DFT results

clean (100)-oriented TiN surface, reaction Mo(C6H6)2 → C12H11Mo* + H* (by C-H scission, on the surface's metal atoms) at a full inhibitor layer of bis(dimethylamino)dimethylsilane (bound by SiMe2(NMe2)2 → SiC4H12N* + C2H6N*; 1.1 per nm²), less one molecule per cell,, 1.78 nm² supercell, gas pressure 10 Pa; transition-state theory on r²SCAN+rVV10 (remark: not checked against measurements; a structure isn't fully relaxed; its electronic state is in doubt; with estimated vibrations); log10 of the reactive sticking probability at 250 °C -9.5